compound, space group, system, theory, remark, result
HfNbSi2CGe3, Cm, -, PBEsol, -, softest optical mode frequency at q = 0 (negative if unstable) 64.90 cm⁻¹
Hf2N2Se, Immm, -, PBEsol, doubtful: two programs disagree under PBEsol, harmonic mean of the directional hole effective masses 0.279 m0
Ni3Ti5, P4/mmm, -, MACE-MPA-0 (machine-learned potential), -, softest optical mode frequency at q = 0 (negative if unstable) 69.16 cm⁻¹
GaInS2, R3m, -, PBEsol, -, harmonic mean of the directional hole effective masses 0.425 m0
BeMgTe3Zn, P3m1, -, rSCAN, -, "computed direct gap Eg,dir 2.386 eV"
Y2CoRu3P4, C222, +2% biaxial strain in the (001) plane, r2SCAN, -, computed band gap 0.00 eV
Cd3Mg2Se5, R3m, -, PET-OMAD-S (machine-learned potential), -, atomic volume 27.3 Å3/atom
CdKLiS2, P3m1, -, MS1, -, formation energy from the elements -1.12 eV per atom
In2S5SeY2, Cm, -, r²SCAN+D3(BJ), -, atomic volume 25.9 Å3/atom
CdLiNaSnTe4, I-4, -, rVV10, -, electron band mass 0.19 m0
AgAuO4Sr2, C2/m, +1% biaxial strain in the (100) plane, HSE06, -, a 6.993 Å; unit cell dimension b 9.951 Å; c 3.645 Å; crystal density 7.124 g cm⁻³; average nearest-neighbour interatomic distance 2.149 Å; shortest Sr nearest-neighbour distance 2.553 Å
Sn2PbGeSe2Te2, Pm, +1.6% biaxial strain in the (001) plane, LDA, -, strain energy 3.418 meV per atom; mean in-plane stress σ∥ (positive = tensile) 1.226 GPa
HfS2, Pnma, -, optB88-vdW, -, atomic volume 17.8 Å3/atom
AlAs3Ga3Sb, R3m, -, GFN1-xTB (tight binding), without LO-TO splitting, highest Γ-point phonon frequency 311 cm⁻¹
Pt4Ti3, I4/mmm, "+1.6% uniaxial strain along [100], other dimensions held", MEAM (force field), without LO-TO splitting, highest Γ-point phonon frequency 314 cm⁻¹
AlCNb2, R-3m, -, r2SCAN, -, mean density of states in a window of roughly ±0.2 eV centred on EF 0.561 states/eV per atom; mean carrier speed at the Fermi energy 4.212 10⁵ m/s
SrZnGa, P63/mmc, -, HSE06, doubtful: it relaxed to a cell whose proportions differ from the given one's by over 8%; without LO-TO splitting, highest Γ-point phonon frequency 164 cm⁻¹
pyrite-type O2Pt, -, -, PET-MAD-S 1.6 (machine-learned potential), -, atomic volume 9.9 Å3/atom
BiLa6Se12, R-3, -, HISS, -, mean density of states in a window of roughly ±0.4 eV centred on EF 0.118 states/eV per atom
HfIrPdSc, F-43m, -, PBEsol, -, intrinsic resistivity at 300 K 23.6 uOhm cm
Al3Ga3N2Sb4, P3m1, -, PET-MAD-S 1.6 (machine-learned potential), -, formation energy from the elements 0.08 eV per atom
ScHfZnIn, P4mm, -, r²SCAN+rVV10, -, mean density of states in a window of roughly ±0.2 eV centred on EF 0.645 states/eV per atom; mean carrier speed at the Fermi energy 2.621 10⁵ m/s
rock salt ScSe, Fm-3m, -, rSCAN, -, computed band gap 0.00 eV
O16Sc7Sr4Y, Pm, at 8 GPa, r2SCAN, without LO-TO splitting, highest Γ-point phonon frequency 687 cm⁻¹